compound	space group	system	functional	calculated band gap [eV]	experiment
ZnIn2Se4	R3m	-	r2SCAN0	1.6	ZnIn2Se4 (defect chalcopyrite, I-4): band gap = 1.82 eV (photoelectric)
K2NiF4-type Ba2ZrO4	-	+3% [001]/[100] shear strain	DFT-HSE06	4.6	-
Sc2Ni6B (scandium nickel boride)	Fm-3m	uniaxially strained by +2.4% along [110]	DFT-PBEsol	0.0	-
CaNi2AlAs (calcium nickel aluminum arsenide)	I-4m2	-	LAK	0.0	-
intermetallic CoNi3Sn2	P-3m1	-1.2% equibiaxial strain in (0001)	HISS	0.0	-
KAgPtF6 (potassium silver platinum fluoride)	P312	+1% equibiaxial strain in (0001)	DFT (LDA)	2.0	-
intermetallic FeCoNi5	Imm2	-	DFT-PBEsol	0.0	-
NaAs3O4I2	Amm2	-	PBEsol+D3(BJ)	0.3	-
YPd2Ge2 (yttrium palladium germanide)	P4/nmm	-	DFT-HSE06	0.0	-
orthorhombic tridymite (silicon dioxide)	C222_1	uniaxially strained by -2% along [100]	DFT-HSE06	7.5	unstrained SiO2 (phase not stated): band gap = 9.0 eV (300 K)
Cu2HgTiS4	I-42m	-	DFT-HSE06	1.3	-
Pb5SnS6 (lead tin sulfide)	C2/m	-	LC-ωPBE	4.5	-
Mg4Sn3GeAs8	P1	uniaxially strained by +2% along [001]	DFT-HSE06	1.3	-
Ta4ReWMnV	Pmm2	-	DFT-HSE06	0.0	-
ScNi2TaO6 (scandium nickel tantalum oxide)	R3	-	PBEsol+DMFT	4.0	-
ordered HgS0.5Te0.5	Pmc2_1	-	DFT (LDA)	0.0	-
Sc6S2Se2Te5	C2/m	-	HSE06+D3(BJ)	1.2	-
HfNiSi3 (hafnium nickel silicide)	Cmmm	-	DFT (LDA)	0.0	-
Bi4Sb2Se3	P-3m1	-	TASK	0.9	-
Sr2In2Se5 (strontium indium selenide)	Ima2	-	GW (G0W0 from r2SCAN)	1.0	-
intermetallic BaPtHgGa2	I-4m2	-	DFT-HSE06	0.0	-
Xe (xenon)	P6_3/mmc	external pressure of 6 GPa	DD-r2SCANH	9.1	Xe (solid): band gap = 9.3 eV (solid, at zero pressure)
In2Al2P3Sb	R3m	-	LAK	0.2	-
Nb3AlN2 (niobium aluminum nitride)	P6_3/mmc	-	HSEsol	0.0	-